crystal, case, theory, remark, thermochemical threshold energy at 0 K [eV]
the gas-phase dissociative ionization e⁻ + TeH(OSiMe3) → Te(OSiMe3)⁺ + H + 2 e⁻, -, B2GP-PLYP-D3(BJ)//ωB97X-D3(BJ), not checked against measurements, 10.32
the gas-phase dissociative ionization e⁻ + Et2O → CH3CH2OCH2CH2⁺ (rearranged) + H + 2 e⁻, parent molecule: diethyl ether, PBE0-D3(BJ)//ωB97X-D3(BJ), -, 10.01
gas-phase dissociative electron attachment e⁻ + ZnMe(OSiH3) → Zn(OSiH3) + CH3⁻, -, CCSD(T)//ωB97X-D3(BJ), not checked against measurements, 3.30
gas-phase electron-impact dissociative ionization SnF4(OH2) + e⁻ → H2O⁺ + SnF4 + 2e⁻, -, ωB97M-V//ωB97X-D3(BJ), not checked against measurements, 13.20
dissociative attachment process e + PtCl2 → Cl + PtCl⁻ in the gas phase, -, PBE0-D3(BJ)//ωB97X-D3(BJ), not checked against measurements, 1.48
gas-phase ion-pair formation e⁻ + IrCp(CNMe) → IrCp⁺ + CNMe⁻ (as loosely held pieces) + e⁻, CNMe: methyl isocyanide, r2SCAN-D4//ωB97X-D3(BJ), not checked against measurements; a ground state's spin is unsure, 9.93
gas-phase ion-pair formation e⁻ + InMe2(StBu) → InMe2⁺ + StBu⁻ + e⁻, -, r2SCAN-D4//ωB97X-D3(BJ), not checked against measurements, 7.01
fragmentation of a free CBr molecule into atomic carbon and the Br⁻ anion upon electron capture, -, CCSD(T)//ωB97X-D3(BJ), not checked against measurements, 0.06
gas-phase dissociative electron attachment e⁻ + HfCl3(NEtMe) → HfCl2(NEtMe) + Cl⁻, -, ωB97M-V//ωB97X-D3(BJ), not checked against measurements, 1.77
gas-phase dissociative ionization e⁻ + c-C4H2F4 → C4HF4 (SMILES FC1(F)[C]=CC1(F)F) + H⁺ + 2 e⁻, "parent molecule: 3,3,4,4-tetrafluorocyclobutene", r2SCAN-D4//ωB97X-D3(BJ), -, 18.36
fragmentation of a free AgCl molecule into atomic silver and the Cl⁻ anion upon electron capture, -, ωB97M-V//ωB97X-D3(BJ), not checked against measurements, -0.26
gas-phase dissociative electron attachment e⁻ + SnCl3(NHMe) → SnCl3⁻ + NHMe, -, B2GP-PLYP-D3(BJ)//ωB97X-D3(BJ), not checked against measurements, -1.39
the gas-phase dissociative ionization e⁻ + AuMe → Au⁺ + CH3 + 2 e⁻, -, ωB97M-V//ωB97X-D3(BJ), "not checked against measurements; unsure, as CCSD(T) disagrees", 11.41
OAc⁻ formation via the gas-phase ion-pair process Cu(OAc) + e → OAc⁻ + Cu⁺ + e, -, B2GP-PLYP-D3(BJ)//ωB97X-D3(BJ), not checked against measurements, 8.08
fragmentation of a free SbBr molecule into atomic antimony and the Br⁻ anion upon electron capture, -, ωB97M-V//ωB97X-D3(BJ), not checked against measurements, -0.65
electron-induced loss of a singly charged hydrogen cation from gas-phase Hf(O)H leaving neutral HfO and 2 free electrons, -, CCSD(T)//ωB97X-D3(BJ), not checked against measurements, 15.69
gas-phase DEA channel ZnCl(NC4H8) + e⁻ → ZnCl⁻ + NC4H8, ligand: pyrrolidino, PBE0-D3(BJ)//ωB97X-D3(BJ), not checked against measurements, 0.58
gas-phase dissociative ionization e⁻ + Si(nPr)Cl3 → Si(nPr)Cl2 + Cl⁺ + 2 e⁻, -, ωB97M-V//ωB97X-D3(BJ), not checked against measurements, 17.87
gas-phase dissociative ionization e⁻ + Cu(OH)(Me-amd) → Cu(Me-amd) + OH⁺ + 2 e⁻, "Me-amd: N,N'-dimethylacetamidinato", r2SCAN-D4//ωB97X-D3(BJ), not checked against measurements; the double hybrid and the other functionals disagree, 16.58
gas-phase electron-impact dissociative ionization AlCl(NH3) + e⁻ → NH3⁺ + AlCl + 2e⁻, -, CCSD(T)//ωB97X-D3(BJ), not checked against measurements, 10.57
the gas-phase dissociative ionization e⁻ + SiEt(OMe)3 → SiEt(OMe)2 + OCH3⁺ (rearranged) + 2 e⁻, -, r2SCAN-D4//ωB97X-D3(BJ), not checked against measurements, 12.32
electron-induced loss of a singly charged hydrogen cation from gas-phase Si2H5 leaving neutral SiH3SiH and 2 free electrons, -, CCSD(T)//ωB97X-D3(BJ), not checked against measurements, 16.61
dissociative electron capture by gaseous SiCl2(SH) to give SiCl(SH) + Cl⁻, -, PBE0-D3(BJ)//ωB97X-D3(BJ), not checked against measurements, -0.55
electron-induced loss of a singly charged hydrogen cation from gas-phase CuH2 leaving neutral CuH and 2 free electrons, -, B2GP-PLYP-D3(BJ)//ωB97X-D3(BJ), not checked against measurements, 14.17